Simulation summary

aqueous cleavage of the Ge-N bond of Ge(OH)3-NHGeH3 (a cluster model of germanium oxynitride) by H3PO4, associative pathway, 3 additional explicit waters, etchant concentration 1 mol/L
functional: PBE0-D3(BJ)/SMD//B3LYP-D4
remark: this method missed its lab check
complexation free energy at 25 °C (reactant complex minus separated reactants): -12.8 kJ mol⁻¹
Gibbs free energy of the first transition state (Ge-O bond formation) relative to the separated reactants at 25 °C: 1.3 kJ mol⁻¹
G(adduct intermediate) − G(separated reactants) at 25 °C: -27.6 kJ mol⁻¹
Gibbs free energy of TS2 (Ge–N bond cleavage) relative to the separated reactants at 25 °C: 13.3 kJ mol⁻¹
free energy of the product complex with respect to the isolated reactants at 25 °C: -43.4 kJ mol⁻¹